Simulation summary

| crystal | space group | case | functional | remark | defect formation energy [eV] |
|---|---|---|---|---|---|
| cubic AlPdLi2 | F-43m, cubic | neutral vacancy on the Al sublattice (V_Al), 64-atom cell, from the pure elements | DFT-PBE | doubtful: it includes the strain energy of another functional's geometry | 1.0 |
| trigonal ZnCdMg4O6 | P-3m1, trigonal | neutral Cd-on-Mg antisite (Cd_Mg) (site 2 of 2), 48-atom cell, from the pure elements | PET-OMat-S (machine-learned potential) | - | 4.0 |